Simulation summary

Formula; Symmetry; Case; Method; Remark; Result
hafnium oxide HfO2; Pca21, orthorhombic; W_Hf, net spin 2 μB at charge 0 and 3 μB at charge -1; DD-r2SCAN; "from an extrapolated curve; such barriers missed their lab check, and real ones can be far lower"; classical barrier for electron capture at charge state 0 (configuration-coordinate diagram) 0.02 eV
4H-SiC; -; (F_C + F_i) complex, on the quasi-cubic site of C, net spin 1 μB at charge +1 and 0 μB at charge 0; DD-r2SCAN; such barriers missed their lab check, and real ones can be far lower; "classical barrier for electron capture at charge state +1 (configuration-coordinate diagram) 0.31 eV; E_b (Marcus), electron capture, q = +1 0.28 eV"